GGA-PBE predicts that AlScLa₂O₆ in I4/m (-1% axial strain in the [100] direction) has a calculated E_g of 3.39 eV.
MACE-MPA-0 (machine-learned potential) gives Ti₃SrO₆ in P4/mmm an arithmetic mean of the Voigt and Reuss shear moduli of 26.70 GPa, a polycrystalline Young's modulus (Hill) of 76.30 GPa, a stiffness matrix element C11 of 292.9 GPa, a stiffness matrix element C12 of 147.7 GPa, a stiffness matrix element C13 of 105.5 GPa and a stiffness matrix element C33 of 303.6 GPa.
MEAM (force field) predicts that NiFeMn in P3m1 has an atomic volume of 11.7 Å3/atom.
PW91 gives TiHfPb₂O₆ in Fm3̄m (remark: doubtful) a conduction-band effective mass of 0.80 m_e.
PBE+D3(BJ) gives InB7N4P4 in Pmm2 an atomic volume of 12.8 Å3/atom.
rev-vdW-DF2 gives TiWSe₄ in P6̄m2 an atomic volume of 21.2 Å3/atom.
LDA predicts that VKRb₂O₈ in I4̄2m (remark: doubtful: it includes the strain energy of another functional's geometry) has a ΔE_f of -1.58 eV per atom.
GGA-PBEsol gives CrFeAl2Ge2 in P-4m2 (+3% biaxial strain in the (100) plane, other dimensions held) a net magnetic moment μ of 0.50 μB/atom.